r2SCAN molecular dynamics run on reconstructed m-HfO2(001) (initially bare) with 11.4 per nm² of O→2 F substitutions, recoil ejection of HfF4 from the surface, outward-normal kick to the whole HfF4 group incl. shared ligands, 2 Hf-O, 1 Hf-F and 4 F-Hf bonds to the surface, Hf 1.22 Å below the highest atom, 1.06 nm² cell, 0 K, one trajectory, 19.1 eV recoil (remark: may be off, as the trajectory didn't conserve energy well) finished: change in HfF4 height from 0 to 134.59 fs = 3.53 Å, change in HfF4 height from 0 to 164.08 fs = 4.04 Å, change in HfF4 height from 0 to 195.78 fs = 4.50 Å, change in HfF4 height from 0 to 235.88 fs = 5.03 Å, change in HfF4 height from 0 to 275.18 fs = 5.52 Å, change in HfF4 height from 0 to 316.13 fs = 6.01 Å